formula, case, theory, remark, result
Ti in place of one Mo atom 4.6 Å below the Si-terminated hexagonal MoSi2(10-11) surface, -, RPBE on rescaled rev-vdW-DF2 geometries, the same calculation in rev-vdW-DF2 missed its lab check on pure metals, "substitution energy E_sub (Ti on the Mo site, elemental solid reference states) -0.23 eV"
layer of Si adatoms on the Si-terminated (111) surface of CoSi2, 1.12 nm² cell, RPBE//rev-vdW-DF2, not checked against measurements, "average formation energy per adsorbed species at 0.9 per square nanometre, relative to SiH4 and H2 in the gas phase -0.16 eV; average formation energy per adsorbed species at 16.1 per square nanometre, relative to SiH4 and H2 in the gas phase -0.09 eV; average formation energy per adsorbed species at 21.5 per square nanometre, relative to SiH4 and H2 in the gas phase 0.37 eV"